Computed values

crystal; space group; case; theory; calculated E_LUMO − E_HOMO [eV]
chalcopyrite zinc germanium diarsenide; #122; Bi-for-Ge substitution, 1 in 8; LDA; 0.000